Calculated properties

According to PBE0-D3(BJ)//ωB97X-D3(BJ), an intermediate of the gas-phase silylation RhCp(CO)2 + SiH4 → Rh(SiH3)(CO)2 + CpH (S = 0, its only reacting bonds being the original Rh–C and the newly formed Rh–Si) (remark: not checked against measurements) has a H(298 K) − ΣH(free reactants, 298 K) of 62.3 kJ mol⁻¹.
At the PW6B95-D3(BJ)//ωB97X-D3(BJ) (ωB97X-V for some structures) level, the reactant complex of the gas-phase oxidative addition Ru(C6H6) + H2O → RuH(C6H6)(OH) (triplet) (remark: not checked against measurements) shows a H(298 K) − ΣH(free reactants, 298 K) of -43.3 kJ mol⁻¹.
At the r2SCAN-D4//ωB97X-D3(BJ) level, the reactant complex of the gas-phase reaction Si(OCH3)3(CH2CH2CH3) + Si(O)(OSiH3)3 → Si(OCH2)(OCH3)2(CH2CH2CH3) + Si(OH)(OSiH3)3 (doublet; second reactant: a molecular model of a non-bridging oxygen, which is an Si-O radical; surface modeled: silica) (remark: not checked against measurements) shows a H(298 K) − ΣH(free reactants, 298 K) of -52.6 kJ mol⁻¹.
At the PW6B95-D3(BJ)//ωB97X-D3(BJ) level, the product complex (PC) for the silylation MoBr4(g) + Si2H6(g) → Mo(SiH3)Br3(g) + SiH3Br(g) (triplet electronic state) (remark: not checked against measurements) shows a H(298 K) − ΣH(free reactants, 298 K) of -12.6 kJ mol⁻¹.
At the PW6B95-D3(BJ)//ωB97X-D3(BJ) level, the RhCl(CO)2···HI precursor complex on the gas-phase oxidative-addition pathway to RhHClI(CO)2 (spin multiplicity 1) (remark: not checked against measurements) shows a H(298 K) − ΣH(free reactants, 298 K) of -74.6 kJ mol⁻¹.
According to PW6B95-D3(BJ)//ωB97X-D3(BJ), the product complex for Si(OCH3)3(CH2CH2CH3) + Si(O)(OSiH3)3 → Si(OCH2)(OCH3)2(CH2CH2CH3) + Si(OH)(OSiH3)3 in the gas phase (doublet; second reactant: a molecular model of a non-bridging oxygen, which is an Si-O radical; surface modeled: silica) (remark: not checked against measurements) has a H(298 K) − ΣH(free reactants, 298 K) of -149.8 kJ mol⁻¹.
At the ωB97M-V//ωB97X-D3(BJ) level, the product complex of the gas-phase protolysis Pt(MeCp)(CH3)3 + HCOOH → Pt(HCOO)(CH3)3 + MeCpH (singlet; MeCpH: 1-methylcyclopentadiene) (remark: not checked against measurements) shows a H(298 K) − ΣH(free reactants, 298 K) of -26.2 kJ mol⁻¹.
According to PW6B95-D3(BJ)//ωB97X-D3(BJ), an intermediate of the gas-phase silylation Ir(acac)(cod) + Si2H6 → Ir(SiH3)(cod) + SiH3OC(CH3)(CHC(CH3)(O)) (singlet, whose only reacting bonds are the old Ir-O and the new Ir-Si; acac: acetylacetonate, cod: 1,5-cyclooctadiene) (remark: not checked against measurements) has a H(298 K) − ΣH(free reactants, 298 K) of -74.3 kJ mol⁻¹.
At the PBE0-D3(BJ)//ωB97X-D3(BJ) level, the reactant complex of the gas-phase abstraction Mo(N(CH3)2)4 + H → Mo(CH3NCH2)(N(CH3)2)3 + H2 (total electron spin 1/2) (remark: not checked against measurements) shows a H(298 K) − ΣH(free reactants, 298 K) of -146.1 kJ mol⁻¹.
At the ωB97M-V//ωB97X-D3(BJ) level, the product complex of the gas-phase reaction CoCp(CO)2 + C6H5OH → Co(OC6H5)(CO)2 + CpH (singlet; second reactant: a molecular model of a phenolic hydroxyl; surface modeled: an oxidised carbon mask, or a resist) (remark: not checked against measurements) shows a H(298 K) − ΣH(free reactants, 298 K) of 106.1 kJ mol⁻¹.
According to PBE0-D3(BJ)//ωB97X-D3(BJ), an intermediate of the gas-phase ligand exchange Ta((CH3)3CN)(N(CH3)2)3 + AlH3 → TaH((CH3)3CN)(N(CH3)2)2 + AlH2(N(CH3)2) (total spin 0, having both the existing and the new bonds) (remark: not checked against measurements) has a H(298 K) − ΣH(free reactants, 298 K) of -157.1 kJ mol⁻¹.
According to PW6B95-D3(BJ)//ωB97X-D3(BJ), the reactant complex of the gas-phase ligand exchange ScCp2Cl + BH3 → ScHCp2 + BH2Cl (spin multiplicity 1) (remark: not checked against measurements) has a H(298 K) − ΣH(free reactants, 298 K) of -69.8 kJ mol⁻¹.
According to PW6B95-D3(BJ)//ωB97X-D3(BJ), the initial complex formed between Al(CH3)2Cl and CH3OH in the gas phase before protolytic cleavage to Al(CH3O)(CH3)Cl and CH4 (spin multiplicity 1) (remark: not checked against measurements) has a H(298 K) − ΣH(free reactants, 298 K) of -92.0 kJ mol⁻¹.
According to PBE0-D3(BJ)//ωB97X-D3(BJ), the reactant complex of the gas-phase reaction Ru(dmpd)2 + Si(OH)4 → Ru(OSi(OH)3)(dmpd) + Hdmpd (singlet; second reactant: a molecular model of a silanol, in a model with no Si-H; surface modeled: silica; Hdmpd: 2,4-dimethyl-1,3-pentadiene, dmpd: 2,4-dimethylpentadienyl) (remark: not checked against measurements) has a H(298 K) − ΣH(free reactants, 298 K) of -33.7 kJ mol⁻¹.
At the PW6B95-D3(BJ)//ωB97X-D3(BJ) level, the reactant-complex minimum on the gas-phase potential energy surface for CH3C(O)OH + cyclo[NHSiH2NHSiH2] → CH3C(O)OSiH2NHSiH2NH2 (singlet; second reactant: a molecular model of a silazane ring of two Si; surface modeled: silicon nitride) (remark: not checked against measurements; a structure keeps a stray imaginary mode) shows a H(298 K) − ΣH(free reactants, 298 K) of -31.1 kJ mol⁻¹.
According to ωB97M-V//ωB97X-D3(BJ), an intermediate species in the vapor-phase ligand exchange of HfF4 with Al(CH3)2Cl producing HfClF3 and Al(CH3)2F (total spin 0, having both the existing and the new bonds) (remark: not checked against measurements) has a H(298 K) − ΣH(free reactants, 298 K) of -115.2 kJ mol⁻¹.
At the PBE0-D3(BJ)//ωB97X-D3(BJ) level, the reactant complex of the gas-phase abstraction Ru(dmbd)(CO)3 + Cl → Ru(CH3C(CH2)C(CH2)CH2)(CO)3 + HCl (doublet; dmbd: 2,3-dimethylbutadiene) (remark: not checked against measurements) shows a H(298 K) − ΣH(free reactants, 298 K) of -131.9 kJ mol⁻¹.
According to r2SCAN-D4//ωB97X-D3(BJ), the reactant complex of the gas-phase protolysis Al(N(CH3)2)3 + HCOOH → Al(N(CH3)2)2(HCOO) + HN(CH3)2 (spin multiplicity 1) (remark: not checked against measurements) has a H(298 K) − ΣH(free reactants, 298 K) of -31.0 kJ mol⁻¹.
At the PW6B95-D3(BJ)//ωB97X-D3(BJ) level, the reactant complex of the gas-phase protolysis NbF5 + HCOOH → Nb(HCOO)F4 + HF (singlet) (remark: not checked against measurements) shows a H(298 K) − ΣH(free reactants, 298 K) of -90.7 kJ mol⁻¹.
According to r2SCAN-D4//ωB97X-D3(BJ), the reactant complex of the gas-phase reaction Hf(CH3)2Cp2 + Si(OH)(CH3)(OSiH3)2 → Hf(OSi(CH3)(OSiH3)2)(CH3)2Cp + CpH (singlet; second reactant: a molecular model of a silanol beside a methyl; surface modeled: a low-k organosilicate) (remark: not checked against measurements) has a H(298 K) − ΣH(free reactants, 298 K) of -25.0 kJ mol⁻¹.
According to PBE0-D3(BJ)//ωB97X-D3(BJ), the initial complex formed between HfCl4 and CH3OH in the gas phase before protolytic cleavage to Hf(CH3O)Cl3 and HCl (spin multiplicity 1) (remark: not checked against measurements) has a H(298 K) − ΣH(free reactants, 298 K) of -75.5 kJ mol⁻¹.
At the r2SCAN-D4//ωB97X-D3(BJ) level, the reactant complex of the gas-phase oxidative addition Ru(CO)3 + SiH2Cl2 → Ru(SiH2Cl)Cl(CO)3 (singlet) (remark: not checked against measurements) shows a H(298 K) − ΣH(free reactants, 298 K) of -72.8 kJ mol⁻¹.
At the r2SCAN-D4//ωB97X-D3(BJ) level, the initial complex formed between Pt(CH2CHCH2)2 and HCOOH in the gas phase before protolytic cleavage to Pt(CH2CHCH2)(HCOO) and CH3CHCH2 (spin multiplicity 1) (remark: not checked against measurements) shows a H(298 K) − ΣH(free reactants, 298 K) of -33.5 kJ mol⁻¹.
At the PBE0-D3(BJ)//ωB97X-D3(BJ) level, the reactant complex of the gas-phase ligand exchange Ru(C2H5)Cp(CO)2 + AlH3 → RuH(C2H5)(CO)2 + AlH2Cp (singlet) (remark: not checked against measurements) shows a H(298 K) − ΣH(free reactants, 298 K) of -50.0 kJ mol⁻¹.